With HSE06 on r²SCAN geometries, we obtain for an O atom (bonded to 1 In and 2 Ga; 2.62 Å from the defect) at interstitial H (charge +1; as a hydroxyl; nearest metals Zn at 2.5 Å, In at 2.8 Å, In at 2.8 Å, Ga at 3.0 Å and In at 3.1 Å) in InGaZnO4 quenched into the amorphous state at 270 K ps⁻¹ (remark: such values missed their lab check; a learned potential made the glass) a ¹⁷O quadrupolar coupling constant C_Q of 5.46 MHz.
With DFT (r2SCAN), we obtain for the P21/c monoclinic phase of HfO2 with Y dopants at 6.25% of cation sites and charge-neutralizing O vacancies at 1.56% of sites (clamped to the polar phase's (111) plane at +3% biaxial strain, in its own lowest orientation, one quasi-random Hf30Y2O63 cell) (remark: not checked against measurements) a min(a_pc, b_pc, c_pc) of 4.997 Å, a middle pseudocubic lattice parameter of 5.166 Å and a maximum pseudocubic lattice parameter of 5.340 Å.
With r²SCAN+rVV10, we obtain for a wurtzite AlN(0001) capacitor with Ru(0001) electrodes under short-circuit boundary conditions (8 cation planes thick, hcp Ru strained to fit the film, abrupt single-domain model, at the interface that the polarization points toward) (remark: not checked against measurements) an Al(film)–Ru(electrode) contacts per unit interface area of 24.0 per nm², a minimum distance between Al in the film and Ru in the electrode of 2.65 Å and a mean contact distance d(Al_film–Ru_electrode) of 2.85 Å.
Calculations on O atom loss from gaseous IrO2H2 to form Ir(O)H2 with PBE0-D3(BJ)//ωB97X-D3(BJ) (remark: not checked against measurements) yield a D_0 of 4.74 eV.
Calculations on a Sn atom (bonded to 4 N, and to Ni of the surface) of intact adsorbed Sn(NMe2)4 on pristine NiAl(110) (coverage 1.08 per nm²) with PBEsol ΔSCF on r²SCAN+rVV10 geometries (remark: its lab check passed, but had no case like this; partly dissociated, with a bond stretched by over 18%; its calibration, in a metal, may not carry over) yield a Sn 3d5/2 core-level binding energy relative to E_F (calibrated against one experimental peak) of 485.71 eV.
Calculations on aluminum on the silicon site in orthorhombic Si2N2O (disilicon dinitride oxide) in Cmc21 (in its lowest form at each charge) with DFT (r2SCAN) (remark: not checked against measurements) yield a charge-state -1 relaxation volume, Fermi level pinned to the valence band edge of 9.1 Å^3, a charge-state -1 relaxation volume, Fermi level pinned to the conduction band edge of -1.5 Å^3, a gradient of formation energy against tensile biaxial strain, (001) plane, charge -1, p-type limit (E_F at VBM) of -137 meV/% and a dE_f/dε (uniaxial stress ∥ [100], tensile ε > 0, q = -1, E_F = E_VBM) of -69 meV/%.
Calculations on the reaction O-H* + HfCp(OMe)3 → O-Hf(OMe)3* + CpH (HfCp(OMe)3 = (cyclopentadienyl)trimethoxohafnium) on β-Si3N4(0001) with 6.0 OH/nm² and 6.0 NH/nm² (1.50 nm² cell) with rev-vdW-DF2//r²SCAN+rVV10 (remark: r2SCAN+rVV10 missed its lab check on barriers; a higher saddle may lie on the way; the slab has a lower form) yield an E_a from the adsorbed state of 1.03 eV and a transition-state energy relative to the separated reactants of 0.01 eV.
With rev-vdW-DF2, we obtain for a single Mg adatom on bare Ti-terminated TiN(111) (remark: the same calculation in r2SCAN+rVV10 missed its lab check on metal adatoms) an adsorption energy relative to the free atom (negative = bound) of -1.869 eV.
Calculations on dissociation of H from adsorbed AlH3(N(CH3)3), leaving AlH2(N(CH3)3)* with H* also adsorbed, at Ru(0001) with harmonic transition-state theory on optB88-vdW//rev-vdW-DF2 (remark: the same calculation in rev-vdW-DF2 missed its lab check on barriers; it probably has a faster way to split) yield a log10 of the forward rate coefficient in s⁻¹ at 200 °C of 12.8, a log10 of the forward rate coefficient in s⁻¹ at 300 °C of 12.9, a log10 of the forward rate coefficient in s⁻¹ at 400 °C of 13.1, a log10 of the site-normalized backward rate constant in s⁻¹ at unit coverages, 300 °C of 12.8 and a log10 of the reactive uptake coefficient per gas-surface collision at T = 300 °C of 0.0.
Calculations on the gas-phase ion-pair formation e⁻ + GaH2(SMe) → GaH(SMe)⁺ + H⁻ + e⁻ with r²SCAN-D4//ωB97X-D3(BJ) (remark: not checked against measurements) yield a 0 K thermochemical threshold energy of 9.55 eV.
Calculations on t-Hf0.5Zr0.5O2:Er (P42/nmc) with 12.5% Er on the cation sublattice and 3.12% charge-compensating V_O on the O sublattice (stress-free, one quasi-random Hf14Zr14Er4O62 cell) with DFT (LDA) (remark: not checked against measurements; 4f levels left out) yield a computed energy band gap (counting any defect levels) of 4.0 eV.
With harmonic transition-state theory on rev-vdW-DF2, we obtain for *CH3NC + *O → *CH2NC + *OH on Mo(111) (remark: this method missed its lab check on barriers) a log10 of the forward rate constant in s⁻¹ at 200 °C, per site at unit coverages of -0.2, a log10 of the forward rate constant in s⁻¹ at 300 °C, per site at unit coverages of 2.0, a log10 of the forward rate constant in s⁻¹ at 400 °C, per site at unit coverages of 3.5 and a log10 of the site-normalized backward rate constant in s⁻¹ at unit coverages, 300 °C of 6.6.
Calculations on the band of the Si-N stretch of N bonded to two C and Si (mixed with the motion of the slab's own bonds; one mode per cell) at the reacting site after the step Si-H* + Hf(NEtMe)4 → Si-NEtMe* + HfH(NEtMe)3 on Si(100)-(2×1), with one H on each dimer atom (1.2 nm² cell) with rev-vdW-DF2 (remark: not checked against measurements; the product may have lower forms) yield an infrared intensity per cell for polarization perpendicular to the surface of 6.5 km/mol.
Calculations on a single Ru impurity atom in a borosilicate glass of composition four B to 15 Si (Fermi level at mid-gap) with r²SCAN+rVV10 on r²SCAN geometries (remark: not checked against measurements; the glass is a bond-switching model) yield a q of the most stable charge state of 1 e.
With HSE06 ΔSCF on r²SCAN+rVV10 geometries, we obtain for a surface O atom (bonded to H and Si, and to Si of the adsorbate; donating an H bond to O; 0.1 Å below the adsorbate-free surface's top heavy atom) beside intact adsorbed SiF2 on am-SiO2 with a surface OH concentration of 4.1 per nm² (coverage 0.69 per nm²) (remark: its lab check passed, but had no case like this; one small patch, and a learned potential made the glass; the surface is metastable, as it has a lower form; at best metastable, as a reacted form is lower) a binding energy E_b of the oxygen 1s level with respect to the vacuum level of the surface without adsorbates (calibrated to one measured line) of 538.85 eV and an O 1s chemical shift referenced to the substrate's own O 1s line of 0.68 eV.
With RPBE-D3//r²SCAN+rVV10, we obtain for AlMe3 adsorbed on chlorinated α-Al2O3(0001), with 5.1 terminal Cl and 5.1 bridging OH per nm² (coverage 0.73 per nm², intact) (remark: not checked against measurements; at best metastable, as a reacted form is lower in r2SCAN+rVV10) a ΔE_ads relative to ½ Al2(CH3)6(g) of 0.00 eV.